With HSE06, we obtain for the (110) facet of Hf₂TaNi (P4/mmm) (8.8 Å film) a workfunction of 4.3 eV.